- Sc6Mn3AlGa2C3 (C2/m), -1.6% uniaxial strain along [100]: DFT (r2SCAN) volume 15.1 Å³/atom
- Lu3NbO7 (Pnma): hybrid DFT (HSE06) volume 12.8 Å³/atom